First-principles data

## CoSnB<sub>2</sub>O<sub>6</sub> (01-12) (R-3, #148), a half layer of O termination above a half layer of B<sub>2</sub>O<sub>2</sub>, a half layer of O and CoSn
r2SCAN+U results
outer atoms move out from slab middle (O): -1.83 Å

## Fe<sub>2</sub>O<sub>3</sub> (1 2 0) (Pna2<sub>1</sub>, #33), O (out of Fe<sub>2</sub>O<sub>4</sub>) termination above a half layer of O, a half layer of Fe<sub>2</sub>O<sub>2</sub>, a half layer of Fe<sub>4</sub>O<sub>4</sub>, a half layer of Fe<sub>2</sub>O<sub>2</sub>, a half layer of O, Fe, Fe<sub>2</sub>O<sub>3</sub> (out of Fe<sub>2</sub>O<sub>4</sub>) and O
r2SCAN+U results
outer atoms move out from slab middle (O): -0.08 Å

## BaP<sub>10</sub> (0 1 0) (Cmc2<sub>1</sub>, #36), BaP termination above 2 P
r2SCAN results
outer atoms move out from slab middle (P): 0.00 Å
outer atoms move out from slab middle (Ba): -0.33 Å

## Tl<sub>3</sub>SbS<sub>4</sub> (0 0 1) (P-1, #2), Tl termination above S
r2SCAN+rVV10 results
outer atoms move out from slab middle (Tl): -0.45 Å